Computed values

Ti5Ni6Al (Immm), (001) surface, 12.0 Å film; vdW-DF2 (remark: doubtful: it includes the strain energy of another functional's geometry); surface energy: 1.49 J/m2
ZrCaP2 (11-20) surface (#160), 5.7-Å-thick slab; PET-OMAD-S (machine-learned potential); surface energy: 1.28 J/m2
ScCa2O3 (001) surface (#71), 9.9-Å-thick slab; r2SCAN; surface energy: 0.81 J/m2
Mo5Ta3 (100) surface (#107), 9.0-Å-thick slab; HSE06 (remark: doubtful: it includes the strain energy of another functional's geometry); surface energy: 3.10 J/m2
Ga2Ge2O7 (P21/c), (010) surface, 9.7 Å film; HSE06; surface energy: 0.97 J/m2
GaTi4S8 (001) surface (#216), 9.8-Å-thick slab; LDA (remark: doubtful: it includes the strain energy of another functional's geometry); surface energy: 0.44 J/m2
Ba2GeO4 (001) surface (#139), 19.4-Å-thick slab; HSEsol (remark: doubtful: it includes the strain energy of another functional's geometry); surface energy: 0.37 J/m2
PdCo3Fe4 (110) surface (#141), 6.1-Å-thick slab; r2SCAN; surface energy: 2.24 J/m2
CoMn (100) surface (#51), 5.8-Å-thick slab; PBEsol (remark: doubtful); surface energy: 3.22 J/m2
PdScY (001) surface (#62), 12.5-Å-thick slab; MACE-MPA-0 (machine-learned potential); surface energy: 0.98 J/m2
half-Heusler IrTaGe (110) surface, 10.5-Å-thick slab; r2SCAN; surface energy: 2.60 J/m2
InCdCsP2 (100) surface (#12), 6.8-Å-thick slab; MACE-MPA-0+D3(BJ) (machine-learned potential); surface energy: 0.44 J/m2
RuRhAl2 (Fm-3m), (110) surface, 4.2 Å film; HSEsol (remark: doubtful: it includes the strain energy of another functional's geometry); surface energy: 2.80 J/m2
AlZn2Pt4La (10-10) surface (#166), 6.2-Å-thick slab; PBEsol; surface energy: 1.57 J/m2
GaZnPdRh (110) surface (#216), 8.5-Å-thick slab; HSE06 (remark: doubtful: it includes the strain energy of another functional's geometry); surface energy: 1.36 J/m2
InPd2 (100) surface (#62), 5.6-Å-thick slab; WC (remark: doubtful: it includes the strain energy of another functional's geometry); surface energy: 1.45 J/m2